Computed values

crystal, symmetry, case, functional, remark, specific surface energy [J m-2], lab value
Sc2SeTe2, P-6m2, "(11-20) face, 4.4 Å slab", DFT (PBEsol), doubtful: it includes the strain energy of another functional's geometry, 0.54, -
Ti2VCN2, P3m1, "(11-20) surface, 5.9 Å film", DFT-LDA, doubtful: it includes the strain energy of another functional's geometry, 3.36, -
ordered Mg0.5Zn0.5O, P3m1, "(11-20) face, 8.2 Å slab", PBE+D3, doubtful: it includes the strain energy of another functional's geometry, 1.44, -
chalcopyrite copper aluminum disulfide, -, "(110) face, 7.5 Å slab", PET-OMAD-S+D3(BJ) (machine-learned potential), -, 0.90, -
orthorhombic nickel monosilicide, Pnma, "(100) face, 7.7 Å slab", DFT (PBEsol), -, 2.44, -
MoNbN2, P-6m2, "(11-20) face, 8.7 Å slab", DFT (PBE), doubtful: it includes the strain energy of another functional's geometry, 2.09, -
Al2NiPt, P2_1, "(100) face, 14.2 Å slab", DFT (PBEsol), -, 1.80, -
rock-salt ScN, Fm-3m, "(001) surface, 8.9 Å film", DFT (PBE), doubtful: it includes the strain energy of another functional's geometry, 1.16, -
GaPN2O, Cm, "(010) face, 17.6 Å slab", DFT-LDA, doubtful: it includes the strain energy of another functional's geometry, 2.33, -
rock salt niobium carbide, Fm-3m, "(001) face, 9.0 Å slab", RPBE, doubtful: it includes the strain energy of another functional's geometry, 1.22, NbC (Fm-3m): mean surface energy = 2.35 J/m²
Ti2Ga, P63/mmc, "(10-10) surface, 11.6 Å film", DFT (PBEsol), -, 2.35, -
ordered Ga0.5Al0.5As, P3m1, "(11-20) face, 8.0 Å slab", DFT (PBEsol), -, 0.67, -
NbSiC2, R3m, "(11-20) face, 8.0 Å slab", PET-OMat-S (machine-learned potential), -, 1.73, -
CSi3, P3m1, "(11-20) surface, 8.4 Å film", DFT (PBEsol), -, 0.73, -
ordered NiGe0.5Si0.5, Pmc2_1, "(010) face, 5.7 Å slab", r2SCAN+rVV10, doubtful: it includes the strain energy of another functional's geometry, 2.34, -
stishovite (silica), P4_2/mnm, "(001) face, 6.7 Å slab", r2SCAN+D3(BJ)-ATM, -, 3.24, SiO2 (amorphous): mean surface energy = 0.27 J/m² (surface enthalpy)